First-principles data

Mg4MnTe4Se (space group I-4) by r2SCAN+rVV10 -> mean phonon frequency (Mg) 231 cm-1, mean phonon frequency (Mn) 156 cm-1, mean phonon frequency (Te) 96 cm-1, mean phonon frequency (Se) 131 cm-1
Sn$_{3}$O$_{4}$ (space group P2$_{1}$/c) by r2SCAN+rVV10 -> mean phonon frequency (Sn) 165 cm-1, mean phonon frequency (O) 433 cm-1